According to r2SCAN meta-GGA, monoclinic Cs2RbTl3I6 (C2/m) ((001) biaxial strain, ε∥ = -3.6%, ε⊥ = 0) has a total energy per atom referenced to zero strain of 12.11 meV/atom and an average in-plane stress (tensile positive) of -1.145 GPa.
According to GGA-PBEsol, hexagonal Pt5Ag (P-62m) has a cell volume per atom of 15.3 Å^3/atom.
At the HSE06 hybrid DFT level, tetragonal RbLi2CrO4 (I-42m) (ferromagnetic) shows a net magnetic moment μ of 0.12 μB per atom.
According to WC, tetragonal Ba2PdHg3Ga4 (P-4m2) has an electronic DOS in a window of about ±0.2 eV centered on the Fermi energy of 0.498 states/eV per atom.
At the MACE-MPA-0 (machine-learned potential) level, PtCuAl2 (Imm2) shows a cell volume per atom of 14.2 Å^3/atom.
According to DFT-LDA, HfFeNiSi2 (Cccm) has a cell volume per atom of 12.9 Å^3/atom.
According to GGA-PBEsol, MgCdZn2S4 (R3m) (+0.75% biaxial strain in the (0001) plane) has an average electron effective mass of 0.17 m_0.
At the GGA-PBEsol level, tetragonal Ti3WRu3Co (P4mm) shows a frequency of the lowest Γ-point optical mode (negative values denote imaginary frequencies) of 75.06 cm-1.
According to r2SCAN+rVV10, Pd2AuTe6 (P-31m) (+2.4% biaxial strain in the (0001) plane, other dimensions held) has an electronic DOS in a window of about ±0.2 eV centered on the Fermi energy of 0.518 states/eV per atom, a total energy per atom referenced to zero strain of 14.72 meV/atom and an average in-plane stress (tensile positive) of 3.757 GPa.
At the DFT-LDA level, monoclinic Ca3Ga4Si2 (C2/m) (-1% uniaxial strain parallel to [100]) shows an electronic DOS in a window of about ±0.2 eV centered on the Fermi energy of 0.301 states/eV per atom.
According to PBEsol+DMFT, tetragonal HfNi4S4 (I-42m) (biaxially strained by -0.5% in the (110) plane) has a largest long-lived d-shell local moment in the paramagnetic state of 0.484 Bohr magnetons, a maximum instantaneous local moment of a d shell of 1.055 Bohr magnetons and a quasiparticle mass enhancement of 2.703.
According to r2SCAN-L, orthorhombic HgBe2SeTe2 (C222) (remark: doubtful: it includes the strain energy of another functional's geometry) has a ΔEf of -0.16 eV per atom.
At the GW (G0W0@r2SCAN) level, rhombohedral KPF6 (R-3) shows a theoretical Eg of 12.65 eV.
According to r2SCAN meta-GGA, tetragonal VMnPt4Al2 (P4mm) (strained +2.25% in shear between [100] and [001]) has a net magnetic moment μ of 0.00 μB per atom.
At the HSE06 hybrid DFT level, monoclinic C4H7BrINSe2 (Cc) shows a cell volume per atom of 17.3 Å^3/atom.
According to PET-MAD-S 1.6 (machine-learned potential), tetragonal Ag5F4Br (I4/m) has a ΔEf of -1.04 eV per atom.